DFT results

Crystal	Symmetry	Case	measured	Functional	Remark	Electron band mass [m₀]
Ga<sub>2</sub>AlP<sub>2</sub>As	Cm, No. 8	-	-	rSCAN	doubtful	0.36
zinc blende CdTe	-	-	electron mass 0.096 m_e (zincblende, 298 K)	LDA	-	0.05
Zn2HgSSe2	I-4m2	-	-	PBEsol	-	0.05
Cd2BeSe3	I-4m2	-	-	PBEsol	-	0.11
Li2InGaTe4	I-4	-	-	PBEsol+D3(BJ)	-	0.21
Al<sub>3</sub>P<sub>2</sub>N	Cmc2<sub>1</sub>, No. 36	-	-	PBE	doubtful	0.37
2H-SnS2	P-3m1	+1.5% biaxial strain in the (0001) plane	-	LDA	-	0.35
TiSi<sub>2</sub>C<sub>3</sub>	I-4m2, No. 119	-	-	GLLB-SC	doubtful	1.90
Al<sub>3</sub>PSb<sub>2</sub>	I-4m2, No. 119	-	-	LDA	-	0.19
rorisite (CaFCl)	P4/nmm, No. 129	+3% equibiaxial strain in (001), other strain components zero	-	PBEsol	-	0.68
HfSiC<sub>2</sub>	R3m, No. 160	-	-	PBE	doubtful	0.66
antifluorite Na<sub>2</sub>Se	Fm-3m, No. 225	pressure: 1 GPa	-	LDA	-	0.22